Calculated properties

With r²SCAN+rVV10, we obtain for PuMgTlBr6 [P-31c, no. 163] a mean atomic volume of 34.5 Å^3/atom. Calculations on NH4CmP4O12 [C2/c, no. 15] with r2SCAN meta-GGA yield a mean atomic volume of 11.2 Å^3/atom. With r²SCAN+rVV10, we obtain for CsYbGaTe3 [Cmcm] a mean atomic volume of 36.8 Å^3/atom. With r2SCAN meta-GGA, we obtain for TaRu2Ge [I4/mmm, no. 139] a mean atomic volume of 14.7 Å^3/atom. Calculations on Ga3NaK2F12 [R-3m, no. 166] with r2SCAN meta-GGA yield a mean atomic volume of 14.6 Å^3/atom. Calculations on MgAc2N2I2 [I4/mmm, no. 139] with r²SCAN+rVV10 yield a mean atomic volume of 25.4 Å^3/atom. With r2SCAN meta-GGA, we obtain for CoMg8 [I4/mmm, no. 139] a mean atomic volume of 20.5 Å^3/atom. With r²SCAN+U+rVV10, we obtain for MnZnKBr5 [C2/c, no. 15] a mean atomic volume of 29.8 Å^3/atom. With r²SCAN+rVV10, we obtain for Cs3Y3ZrSe8 [R-3m] a mean atomic volume of 32.9 Å^3/atom. With r2SCAN meta-GGA, we obtain for Na3GaS3O12 [R-3, no. 148] a mean atomic volume of 12.2 Å^3/atom. Calculations on PtNi2Hf [P4/mmm, no. 123] with r2SCAN meta-GGA yield a mean atomic volume of 13.8 Å^3/atom. Calculations on PdSnSe [Pca21] with r2SCAN meta-GGA yield a mean atomic volume of 21.1 Å^3/atom.